1. GaMe3 adsorbed on chlorinated α-Al2O3(0001), with 5.1 terminal Cl and 5.1 bridging OH per nm², coverage 0.73 per nm², intact: r2SCAN+rVV10 shortest bond from adsorbate Ga to surface Cl 2.83 Å, largest change in Ga-C bond length on adsorption 0.042 Å